AgCu4In (F-43m, #216) was studied in r²SCAN+D3(BJ), where its DOS near EF (about ±0.4 eV) equals 0.334 states/eV per atom.

Within r²SCAN-L, SrLaCoH6 (F-43m, #216) is found to have a DOS near EF (about ±0.4 eV) of 0.151 states/eV per atom and a spin polarization around the Fermi energy of -8.41 %.